[HSE06] K2YScTe4 [P2/m]: theoretical band gap = 1.8 eV
[HSE06] Sn2Ge3SiN8 [R3m], -0.75% [0001] uniaxial strain: theoretical band gap = 2.9 eV
[LDA] CuGaC4P4 [P-43m]: theoretical band gap = 2.8 eV
[HSE06] Cu2CdGeSe3Te [Cm], -0.5% [010] uniaxial strain: theoretical band gap = 0.8 eV